At the DFT-HSE06 level, a neutral Ag vacancy defect (site 2 of 4) in AlAg (I4mm) (24-atom cell, Al-rich) (remark: doubtful: it includes the strain energy of another functional's geometry) shows an energy of formation of 0.60 eV.
At the optPBE-vdW level, a neutral Al vacancy in Ga2AlBAs4 (R3m) (72-atom cell, from the pure elements) (remark: doubtful: it includes the strain energy of another functional's geometry) shows an energy of formation of 2.30 eV.
According to DFT (LDA), a neutral P vacancy defect (site 2 of 5) in Al3In3P5As (P1) (24-atom cell, from the pure elements) (remark: doubtful: it includes the strain energy of another functional's geometry) has an energy of formation of 3.10 eV.
According to DFT-PBEsol, a neutral Nb vacancy in Nb2WMo (P4/mmm) (32-atom cell, from the pure elements) has an energy of formation of 4.90 eV.
At the SOGGA level, a neutral P vacancy defect in SrLiP (P6_3/mmc) (24-atom cell, from the pure elements) shows an energy of formation of 3.99 eV.
At the DFT-r2SCAN level, a neutral As self-interstitial in CuPtSrAs2 (P4/nmm) (30-atom cell, from the pure elements) shows an energy of formation of 1.92 eV.
At the DFT-PBEsol level, a neutral Sb vacancy defect (next to 2 Pd) in Pd3Ca2Sb4 (I4/mmm) (36-atom cell, from the pure elements) shows an energy of formation of 1.21 eV.
According to vdW-DF3-opt1, a neutral C vacancy defect (site 3 of 3) in Ti3Ta5C8 (C2/m) (32-atom cell, from the pure elements) (remark: doubtful: it includes the strain energy of another functional's geometry) has an energy of formation of 0.83 eV.
At the DFT-r2SCAN level, a neutral Na vacancy defect in sodium peroxide (NaO) (Cmce) (32-atom cell, O-rich) shows an energy of formation of 0.52 eV.
At the DFT-r2SCAN level, a neutral Si self-interstitial in Sn2Si5CGe6 (P1) (28-atom cell, from the pure elements) (remark: doubtful: it includes the strain energy of another functional's geometry) shows an energy of formation of 0.66 eV.
According to DFT-HSE06, a neutral Sc vacancy (11-fold site) in Sc6CuTe2 (P-62m) (27-atom cell, from the pure elements) (remark: doubtful: it includes the strain energy of another functional's geometry) has an energy of formation of 1.78 eV.
At the DFT-r2SCAN level, a neutral Mn-on-Ni antisite in NiMnNa2O4 (P2/m) (32-atom cell, from the pure elements) (remark: doubtful: two programs disagree under PBEsol) shows an energy of formation of -1.75 eV.
According to DFT-r2SCAN, a neutral Ag-on-Al antisite (next to 3 Ag and 9 Al) in Al5Ag3 (P2/m) (32-atom cell, Ag-rich) has an energy of formation of 0.13 eV.
At the DFT-PBEsol level, a neutral O vacancy defect (4-fold site) in Nb2LiO4 (Pnnm) (28-atom cell, from the pure elements) shows an energy of formation of 5.32 eV.
According to DFT-r2SCAN, a neutral Se vacancy in a sheet of SiSbSe3 (30-atom cell, from the pure elements) has an energy of formation of 1.98 eV.
According to PET-OMat-S (machine-learned potential), a neutral Al self-interstitial in Al6PAs5 (P-4m2) (48-atom cell, from the pure elements) has an energy of formation of 3.00 eV.